{"formula": "V3MnIr4", "sg": "Cmmm, orthorhombic", "xc": "r2SCAN", "magnetization M [μB per atom]": 0.06}
{"formula": "La5SeS4", "sg": "Immm, orthorhombic", "xc": "r²SCAN+rVV10", "wavelength of the dip in R(λ) [nm]": 520, "reflectance R(λ_dip) [%]": 17}
{"formula": "RbAu4TlP2", "sg": "I-4, tetragonal", "xc": "r²SCAN+rVV10", "conduction-band density-of-states effective mass [m_0]": 1.6, "effective density of states in the conduction band at 300 K [per cm³]": 4.9e+19, "energy difference between the first and second conduction bands [eV]": 0.68, "hole mass [m_0]": 1.2, "DOS effective mass m*_DOS (holes) [m_0]": 4.5, "300 K effective density of valence-band states NV [per cm³]": 2.4e+20}
{"formula": "YInTe3", "sg": "Ama2, orthorhombic", "xc": "r²SCAN+rVV10", "avg. Bader charge (Y) [e]": 1.87, "avg. Bader charge (In) [e]": 0.81, "avg. Bader charge (Te) [e]": -0.90}
{"formula": "Y2MoCoSi2C", "sg": "Cm, monoclinic", "xc": "r2SCAN", "σ_abs/V for a small spherical nanoparticle in water at λ = 400–700 nm [μm²/μm³]": 14, "σ_abs/V for a small spherical nanoparticle in water at λ = 700–1350 nm [μm²/μm³]": 5.2}
{"formula": "La2MnIr3Si4", "sg": "P-4m2, tetragonal", "case": "193Ir Mössbauer spectroscopy", "xc": "r2SCAN", "⟨δ⟩ relative to Ir metal [mm/s]": 0.89}
{"formula": "Na4Ga3Ge3O12Cl sodalite", "xc": "r2SCAN", "avg. Bader charge (Na) [e]": 0.89, "avg. Bader charge (Ga) [e]": 1.98, "avg. Bader charge (Ge) [e]": 2.49, "avg. Bader charge (O) [e]": -1.34, "avg. Bader charge (Cl) [e]": -0.87}
{"formula": "ZrTiZnN", "sg": "Cmcm", "xc": "r2SCAN", "Zr 4d orbital occupancy per atom": 3.2, "EF-referenced center of mass of the occupied Zr 4d partial DOS [eV]": -2.35, "Ti 3d orbital occupancy per atom": 2.7, "EF-referenced center of mass of the occupied Ti 3d partial DOS [eV]": -2.74, "Zn 3d orbital occupancy per atom": 9.9, "EF-referenced center of mass of the occupied Zn 3d partial DOS [eV]": -7.30}
{"formula": "PtAg2Au9", "sg": "P4/mmm, tetragonal", "xc": "r2SCAN", "computed electronic band gap Eg with SOC included [eV]": 0.00}
{"formula": "BaSr4Ti5O15", "sg": "P4/mmm, tetragonal", "xc": "r2SCAN", "first-order pressure coefficient of the electronic gap [meV/GPa]": 11.1, "computed dE_g/d ln V [eV]": -2.09, "hydrostatic bulk modulus [GPa]": 187}
{"formula": "Sr2Pt7GaP3", "sg": "I-4m2", "xc": "r2SCAN", "modulus of rigidity [GPa]": 44.5, "elastic modulus [GPa]": 122, "Poisson's ratio σ": 0.37, "density ρ [g cm⁻³]": 12.5, "hydrostatic bulk modulus [GPa]": 155, "elastic anisotropy index Aᵁ": 1.3}
{"formula": "NiRuIrPt", "sg": "P4mm", "xc": "r2SCAN", "bare plasma frequency ωpl [eV]": 6.30, "rms electron group velocity at EF [×10⁵ m/s]": 4.78, "ρ0 × λ [×10⁻¹⁶ Ω m²]": 6.23, "minimum unscreened plasma frequency [eV]": 5.16, "ħω_p (max) [eV]": 6.80, "product of bulk resistivity and mean free path (ρ0λ) along the optimal axis [×10⁻¹⁶ Ω m²]": 5.19}